Calculated properties

Crystal; Symmetry; System; Method; Remark; Result
Al2SeS; P-6m2; +1.5% biaxial strain in the (0001) plane; GW (G0W0@PBE); -; computed band gap 2.12 eV
aluminium nitride; F-43m, No. 216; (001) plane strained biaxially by -1.6%; MEAM (force field); -; "energy relative to the unstrained cell 3.423 meV/atom; mean in-plane stress, positive in tension -3.421 GPa"
Nb2TiVO8; Cm, No. 8; -2.4% biaxial (001) strain at constant perpendicular cell length; HSE; -; magnetic moment 0.17 μB per atom
CsInTi2O6; I-42m, No. 121; at 4 GPa; PW91; doubtful; hole mass (harmonic mean over directions) 1.367 m_e